Calculated properties

Calculations on amorphous InGaZnO<sub>4</sub> (quenching rate = 3 K/ps) with one O atom replaced by F (site mean, E<sub>F</sub> set to the CBM, μ values = ½E(F<sub>2</sub>) and ½E(O<sub>2</sub>)) with HSE06 (relaxed in HSE06) (remark: a learned potential made the glass; not checked against measurements; some sites trap no further electrons; some of its traps are shallow in r2SCAN, and may ionise in a larger cell) yield a formation energy in charge state -1 of 0.65 eV.

Calculations on an inhibitor layer of ethanol (bound by EtOH + OH* → C2H5O* + H2O) on OH-terminated amorphous SiO<sub>2</sub> (4.1 OH nm⁻²) (supercell area of 1.45 nm²) with rev-vdW-DF2//r2SCAN+rVV10 (remark: r2SCAN+rVV10 missed its lab check on layers' densities and losses; one patch of a glass that a learned potential made; the slab has a lower form; this layer may not form) yield a saturation coverage θ<sub>sat</sub> (filled until no sites remain or further molecules gain over 0.5 eV less than the first) of 3.4 molecules per nm².